First-principles data

compound	space group	case	functional	remark	result
tetragonal MgInAlO4	P4122	T = 300 K	r2SCAN	-	lattice thermal conductivity along the a axis 19 W/m-K; κ_L along b 19 W/m-K; κ_ph ∥ c 20 W/m-K
monoclinic Rb2LiCrI6	C2/m	-	r²SCAN+U+rVV10	-	rms displacement of Rb along the a axis at 298 K 0.244 Å; rms displacement of Rb along the b axis at 298 K 0.218 Å; rms displacement of Rb along c at 298 K 0.236 Å; rms displacement of Li along the a axis at 298 K 0.205 Å; rms displacement of Li along the b axis at 298 K 0.222 Å; rms displacement of Li along c at 298 K 0.179 Å
orthorhombic CaCTeO5	Pbca	-	r2SCAN	-	calculated energy gap 4.48 eV
monoclinic BiIrO4	C2/c	-	r2SCAN	may be too low, without LO-TO splitting	highest phonon frequency ω_max 743 cm^-1